Compound, Symmetry, Method, Bulk modulus B [GPa]
TiRuNiAl, P4mm, MACE-MPA-0 (machine-learned potential), 183
Y5GaN6, P2/m, GGA-PBEsol, 167